1. rutile-structured TiO₂ with Al-for-Ti and F-for-O substitutions (1 and 1, respectively, per 8-f.u. supercell), most stable configuration found, (101)-oriented film pseudomorphic on MoO₂, P1 symmetry, axes of the ideal rutile cell: DFT (LDA) (remark: not checked against measurements; functionals disagree on how polar it is; for one orientation of the dopants; the cell is polar, so this may be a frozen ferroelectric's response; undoped rutile TiO2 comes out much too soft; includes local shifts around the defects) ionic dipole moment per unit volume from formal charges 14.4 μC cm⁻²
2. Al2SiO5 on GaN(0001), O atom (bonded to 2 Si at 1.62 to 1.64 Å with an angle of 145°; 1.1 Å into the amorphous Al2SiO5 from the interface at the N face (000-1) of GaN) in a stack: HSE06 ΔSCF (remark: atoms' shifts narrowly missed their lab check; one small model of the interface) core-level shift (CLS) of O 1s from its mean binding energy at interior sites of the amorphous Al₂SiO₅ 0.00 eV
3. indium zinc oxide (amorphous, 1 In per 5 Zn), Zn atom (neighbours O at 1.93, 1.94, 2.00 and 2.05 Å; nearest metal Zn at 2.85 Å; 2.49 Å from the defect) at interstitial H (charge +1; as a hydroxyl; nearest metals Zn at 2.5 Å, Zn at 2.5 Å, Zn at 2.6 Å, Zn at 2.7 Å and Zn at 2.8 Å): DFT-r2SCAN (remark: such values missed their lab check; a learned potential made the glass; includes a lasting rearrangement of the glass; the sign means little, as η is near 1) electric quadrupole interaction constant C_Q(⁶⁷Zn) 14.4 MHz, asymmetry parameter η of the electric field gradient tensor 0.91
4. the gas-phase reaction OsO4 → OsO3 + O: PBE0-D3(BJ) Os-L bond length in the reactant (L = leaving ligand, bound through O) 1.686 angstrom, sum of Wiberg-Mayer bond orders to the leaving ligand 1.41, inverse compliance constant of the breaking bond 929 N/m, Bader fragment charge of the leaving ligand before dissociation -0.72 e, unrelaxed electronic dissociation energy 530 kJ mol⁻¹
5. reaction Cu(P(CH3)3)(acac)(g) + 9/2 [AlH(CH3)2]2(g) → CuAl2(s) + AlH2(acac)(g) + 6 Al(CH3)3(g) + P(CH3)3(g) + 7/2 H2(g), acac: acetylacetonate: rev-vdW-DF2 (remark: this method missed its lab check, putting depositions too far uphill) ΔE_elec of reaction 0.97 eV, Δ_rG at 200 °C, p_i = 1 bar for every gas -3.51 eV, Δ_rG at 300 °C, p_i = 1 bar for every gas -4.35 eV, Δ_rG at 400 °C, p_i = 1 bar for every gas -5.19 eV
6. bare RuAl(110): RPBE on r2SCAN+rVV10 geometries electron work function 4.58 eV
7. (100)-oriented TiC with a clean surface, etch step NF3(g) → F (on 1 Ti) + NF2 (on 1 Ti) (NF3 breaking its N-F bond), lateral cell area of 1.21 nm²: r2SCAN+rVV10 (remark: a structure isn't fully relaxed) ZPVE correction to the activation barrier from the adsorbed state -0.06 eV, zero-point energy correction to the transition-state energy, relative to the separated reactants -0.03 eV
8. bare C54 TiSi₂(001) surface, HfCl4 adsorbed on a full inhibitor layer of aniline (bound by aniline → C6H6N* + H*; 4.5 per nm²), lateral cell area: 1.57 nm²: optB88-vdW//r2SCAN+rVV10 (remark: not checked against measurements; the slab has a lower form) non-dissociative adsorption energy (negative if bound) -0.49 eV
9. Ag [Fm-3m], free-standing [111] nanowire (d = 1.31 nm), 55 atoms/cell, 300 K, I ∥ wire axis: RPBE on rescaled r2SCAN geometries (remark: not checked against measurements; the k-mesh may miscount a channel) conductance in the ballistic limit 6.75 G₀, conductance per unit cross-section in the ballistic limit 0.372 ×10¹⁵ S/m², ratio of ballistic conductance per cross-sectional area to that of the bulk 0.450, electrical conductivity normalized to the bulk value for the same constant relaxation time 0.248
10. atomic O adsorbed on TiN(111), with a full layer of O in the places of the next N, and H on one O in three, areal density of adsorbates: 1.08 nm⁻²: vdW-DF2 (remark: an idealized termination; a bond of the surface opens) shortest O(adsorbate)-Ti(surface) bond length 1.85 angstrom
11. surface reaction cyclo[C(CH₂CH₃)CH₂CH₂CH₂CH₂](ads) → cyclo[C(CH₂CH₃)CH₂CH₂CH₂CH](ads) + H(ads) on IrAl(110) with mixed Al/Ir termination: harmonic transition-state theory on optB88-vdW//rev-vdW-DF2 (remark: the same calculation in rev-vdW-DF2 missed its lab check on barriers) log10 k_fwd (s⁻¹) at 200 °C 7.6, log10 k_fwd (s⁻¹) at 300 °C 8.6, log10 k_fwd (s⁻¹) at 400 °C 9.3, log10 of the site-normalized backward rate constant in s⁻¹ at unit coverages, 300 °C 1.0
12. K + Ti system (two neutral atoms in free space), lowest-energy electronic solution found, interaction potential in units of the bare nucleus–nucleus Coulomb energy: scalar-relativistic r2SCAN (remark: not checked against measurements; r2SCAN's free Ti atom has a configuration that isn't the lowest in CCSD(T)) screening function at an interatomic distance of 1.4 Å 0.00424, screening function at an interatomic distance of 1.5 Å 0.00308, screening function at an interatomic distance of 1.6 Å 0.00222, screening function at an interatomic distance of 1.8 Å 0.00113, screening function at an interatomic distance of 2 Å 0.000580, screening function at an interatomic distance of 2.2 Å 0.000282
13. methylated a-SiO₂ slab modeling SiOCH, bearing 2.8 Si-CH₃ groups and 1.4 OH groups per nm², reaction O-H* + SiH3Cl → O-SiH2Cl* + H2, A = 1.45 nm², P = 10 Pa: transition-state theory on rev-vdW-DF2//r2SCAN+rVV10 (remark: this method missed its lab check on sticking probabilities; one patch of a glass that a learned potential made; the slab may have a lower form; with estimated vibrations) log10 of the rate constant from the adsorbed state in s⁻¹ at 250 °C -2.1
14. N_2O≡Si dangling bond near the Si(001)/Si₂N₂O interface, 3.5 Å into the amorphous Si2N2O from interface 1, total charge +1, reaction: among the atoms of Si-H + H on an anion, a step that breaks O-H and forms H-H: r2SCAN + harmonic transition-state theory (remark: one path at one site in one model; a more direct path may be much lower; the H2 is bound to the site; a doubtful saddle; no saddle lies above both ends; only H's modes are counted; no tunnelling; not checked against measurements) forward kinetic isotope effect, k_H/k_D, at 125 °C 1.7, forward kinetic isotope effect, k_H/k_D, at 400 °C 1.2
15. gaseous Pb(OH)2: PBE0-D3(BJ) r_min(Pb–O), centre to ligand 2.069 angstrom, longest lead-oxygen distance from centre to ligand 2.091 angstrom, partial charge on the central Pb from IAO population analysis 1.00 e, Bader charge of the central Pb atom 1.24 e
16. MoSi₂ [I4/mmm], W diffusing interstitially: optB86b-vdW on r2SCAN geometries (remark: not checked against measurements; may not be converged with the cell's size) highest saddle-point energy along the W diffusion path relative to bulk W 8.86 eV